DFT results

Crystal; Space group; Case; Method; Substitution energy [eV]
cubic STO; #221; antimony dopant on a titanium site, sublattice concentration 1/7; PET-OMat-S+D3(BJ) (machine-learned potential); 5.40